Simulation summary

| formula | system | theory | remark | calculated desorption energy [eV] |
|---|---|---|---|---|
| otherwise clean InAs(001) with the β2(2×4) reconstruction | reaction C2H5* → C2H5(g) (desorption of a radical) at a surface As atom, a neighbouring As bears nothing, the dimer is a top one, 2.96 nm² cell | HSE06-D3(BJ)//r²SCAN+rVV10 | not checked against measurements | 1.58 |
| InN(0001)-2x2 (N adatoms, otherwise H-covered) | reaction C2H5* → C2H5(g) (desorption of a radical) at a surface N adatom, a neighbouring In bears H, 1.30 nm² cell | rev-vdW-DF2//r²SCAN+rVV10 | not checked against measurements | 3.90 |